LaSF (P-6m2) was studied in r²SCAN, where its electron effective mass in the ab plane equals 0.51 m0 and its c-axis electron effective mass equals 0.41 m0.
Within r2SCAN shifted to the HSE06 gap, cubic Tl2B12H12 (Fm-3, no. 202) is found to have a long-wavelength index of refraction of 1.87, an ε∞ of 3.49, a 589 nm refractive index of 1.91, an Abbe no. of 30, a photon energy at which the direct absorption coefficient reaches 1 μm⁻¹ of 5.85 eV and a calculated absorption threshold measured from the band-gap energy of 0.52 eV.
tetragonal Mg2Co2Ga (P4/mbm, no. 127) was studied in r²SCAN, where its Co–Co nearest-neighbor distance equals 2.22 Å, its nearest-neighbour Co–Ga distance equals 2.36 Å and its nearest-neighbour Mg–Co distance equals 2.69 Å.
triclinic C22H10O4 (P-1, no. 2) was studied in r2SCAN+rVV10, where its number of electrons in occupied 2p states per C atom equals 2.7, its occupied C 2p band center relative to the valence band maximum equals -4.54 eV, its number of electrons in occupied 1s states per H atom equals 0.7, its occupied H 1s band center relative to the valence band maximum equals -5.23 eV, its number of electrons in occupied 2p states per O atom equals 4.6 and its occupied O 2p band center relative to the valence band maximum equals -2.90 eV.
monoclinic HfTiN (C2/m, no. 12) was studied in r²SCAN, where its heat of formation equals -1.38 eV per atom.
orthorhombic Sr2ZnGa5 (Cmcm, no. 63) was studied in r²SCAN, where its ratio of absorption cross-section to particle volume for a small sphere suspended in water at wavelengths of 400 to 700 nm equals 12 μm²/μm³ and its ratio of absorption cross-section to particle volume for a small sphere suspended in water at wavelengths of 700 to 1350 nm equals 4.7 μm²/μm³.
Within r2SCAN+rVV10, MgIn2Se2S2 (R-3m) is found to have an electron DOS effective mass of 0.17 m0, a conduction band effective density of states Nc at room temperature of 1.8e+18 per cm³, an energy distance from the lowest conduction band to the next of 1.03 eV, a valence-band hole effective mass of 2.7 m0, a density-of-states mass md* for holes of 8.1 m0 and a hole effective density of states (Nv) at room temperature of 5.8e+20 per cm³.
Within r²SCAN, ZrPd9Au2 (P4/mmm) is found to have a ratio of absorption cross-section to particle volume for a small sphere suspended in water at wavelengths of 400 to 700 nm of 16 μm²/μm³ and a ratio of absorption cross-section to particle volume for a small sphere suspended in water at wavelengths of 700 to 1350 nm of 4.4 μm²/μm³.
rhombohedral ordered LaIn0.25Al0.75 (R-3m, no. 166) was studied in r²SCAN, where its orbital-resolved DOS at EF for La 5d (eV⁻¹ per La atom) equals 0.37, its orbital-resolved DOS at EF for La 4f (eV⁻¹ per La atom) equals 0.051, its orbital-resolved DOS at EF for In 5s (eV⁻¹ per In atom) equals 0.036, its orbital-resolved DOS at EF for In 5p (eV⁻¹ per In atom) equals 0.12 and its orbital-resolved DOS at EF for Al 3p (eV⁻¹ per Al atom) equals 0.17.
Within r2SCAN+U+rVV10, monoclinic C2H7Cl2MnNO2 (C2/c, no. 15) is found to have a rate of change of the band gap with pressure of -85.1 meV/GPa, a calculated band gap volume deformation potential of 1.99 eV, a calculated V(∂Eg^dir/∂V) of 1.99 eV, a relative change in magnetic moment per unit volumetric strain, (dM/M)/(dV/V) of 0.03 and a modulus of hydrostatic compression of 23.4 GPa.
Within HSE, trigonal SrCrReO6 (P312, no. 149) is found to have a calculated band-gap energy of 2.49 eV.
Within r2SCAN+rVV10, tetragonal Tl5Se2Cl (P4/ncc, no. 130) is found to have an electron effective mass of 0.40 m0.